First-principles data

Calculations on the (110) surface of ScInN2 (P4/mmm) (4.5 Å film) with PET-MAD-S 1.6 (machine-learned potential) yield a surface energy γ of 1.08 J m⁻². With DFT (PBE), we obtain for the (110) surface of Mg2Si (Fm-3m) (9.0 Å film) a surface energy γ of 0.78 J m⁻². Calculations on the (101) surface plane of phi-In2Ag (8.9 Å slab) with DFT (PBE) yield a surface energy γ of 0.43 J m⁻². Calculations on the (010) surface of Li2TaNbO6 (Amm2) (13.1 Å film) with DFT (PBEsol) yield a surface energy γ of 0.19 J m⁻². With PET-OMat-S (machine-learned potential), we obtain for the (010) surface plane of Al5Cu4Ag (Cm, monoclinic) (8.2 Å slab) a surface energy γ of 1.11 J m⁻². Calculations on the (100) surface plane of C11b PdZr2 (5.0 Å slab) with EAM (force field) (remark: doubtful: the cell's symmetry or starting geometry may have kept it from a lower structure) yield a surface energy γ of 1.67 J m⁻². Calculations on the (110) surface plane of boron nitride (F-43m, cubic) (10.3 Å slab) with PET-OMat-S (machine-learned potential) yield a surface energy γ of 2.80 J m⁻². With DFT (PBEsol), we obtain for the (11-20) surface plane of ordered Cd0.5Mg0.5S0.5Se0.5 (P3m1, trigonal) (4.2 Å slab) a surface energy γ of 0.38 J m⁻². Calculations on the (110) surface plane of β-elemental tin (4.2 Å slab) with DFT-LDA yield a surface energy γ of 0.62 J m⁻². As measured, Sn (I41/amd) has a mean surface energy of 0.68 J/m² (solid at melting point). Calculations on the (101) surface plane of Tl2Au (I4/mcm, tetragonal) (11.1 Å slab) with DFT (PBEsol) yield a surface energy γ of 0.44 J m⁻². Calculations on the (010) surface plane of digallium tritelluride (Cc, monoclinic) (14.2 Å slab) with PET-OMAD-S (machine-learned potential) yield a surface energy γ of 0.36 J m⁻². With DFT (PBE), we obtain for the (100) surface plane of Cu2Sb-type diiron arsenide (9.2 Å slab) a surface energy γ of 1.33 J m⁻². Calculations on the (100) surface of Pt4Pd (C2/m) (12.0 Å film) with DFT (PBEsol) yield a surface energy γ of 2.17 J m⁻². Calculations on the (11-20) surface plane of Cd3S2Se (P-3m1, trigonal) (5.8 Å slab) with DFT-LDA (remark: doubtful: it includes the strain energy of another functional's geometry) yield a surface energy γ of 0.89 J m⁻². With WC, we obtain for the (010) surface plane of disodium telluride (Pnma, orthorhombic) (9.6 Å slab) (remark: doubtful: it includes the strain energy of another functional's geometry) a surface energy γ of 0.32 J m⁻². Calculations on the (010) surface of MgCdZn2Te4 (Cm) (9.0 Å film) with SevenNet-l3i5 (machine-learned potential) yield a surface energy γ of 0.21 J m⁻². Calculations on the (11-20) surface plane of ordered Ga0.5Al0.5Bi (P3m1, trigonal) (11.2 Å slab) with SevenNet-l3i5 (machine-learned potential) yield a surface energy γ of 0.30 J m⁻². With DFT (PBE), we obtain for the (10-10) surface plane of In5Mg (P-62m, hexagonal) (20.2 Å slab) a surface energy γ of 0.35 J m⁻². Calculations on the (11-20) surface plane of ordered TiPtGe0.5Si0.5 (R3m, rhombohedral) (4.2 Å slab) with r2SCAN meta-GGA yield a surface energy γ of 2.06 J m⁻². With vdW-DF-C09, we obtain for the (111) surface plane of L12 FeNi3 (Pm-3m, cubic) (8.2 Å slab) (remark: doubtful: it includes the strain energy of another functional's geometry) a surface energy γ of 2.81 J m⁻². Calculations on the (100) surface plane of silver(I) sulfide (P43212, tetragonal) (8.9 Å slab) with DFT-LDA (remark: doubtful: it includes the strain energy of another functional's geometry) yield a surface energy γ of 0.44 J m⁻². Calculations on the (001) surface plane of hafnium oxysulfide (P213, cubic) (8.4 Å slab) with MACE-MPA-0 (machine-learned potential) yield a surface energy γ of 1.38 J m⁻². With DFT-LDA, we obtain for the (110) surface plane of Al2NiCo (P4/mmm, tetragonal) (8.2 Å slab) (remark: doubtful: it includes the strain energy of another functional's geometry) a surface energy γ of 2.29 J m⁻². With MACE-MPA-0 (machine-learned potential), we obtain for the (001) surface plane of monoclinic Cr3Se4 (11.4 Å slab) a surface energy γ of 0.96 J m⁻².